Q: What does rVV10 give for a neutral H interstitial in Hf3ZrS8 in P-3m1 (36-atom cell, from the pure elements)?
A: The formation energy is 0.83 eV.

Q: What does PET-MAD-S 1.6 (machine-learned potential) give for CHfNZr in P3m1?
A: The formation energy is -1.43 eV per atom.

Task: estimate the revPBE result for a (110) slab of CoFeO2 in P4/mmm (8.5-Å-thick slab) (remark: not the ground state; doubtful: it includes the strain energy of another functional's geometry).
Answer: surface energy 0.29 J/m²

Task: estimate the DFT (r2SCAN) result for the (010) surface of GaAl2As3 in Imm2 (12.1 Å film).
Answer: computed band gap 1.38 eV

Q: What does hybrid DFT (HSE06) give for B1 zinc oxide?
A: The computed band gap is 2.45 eV.
In experiments on ZnO (P63mc), the band gap is 3.3 eV (298 K).

Task: estimate the PBE+D3(BJ) result for a sheet of CrI3 in P3112 (2 layers).
Answer: cleavage energy 0.28 J/m²

Task: estimate the DFT (PBEsol) result for TaAl4 in C2/m.
Answer: density of states within about 0.4 eV of the Fermi level 0.507 states/eV per atom

Task: estimate the DFT (PBEsol) result for KLi3Nb4O12 in R3.
Answer: energy of mixing from LiNbO3 and KNbO3 in the R3c structure 46.26 meV/atom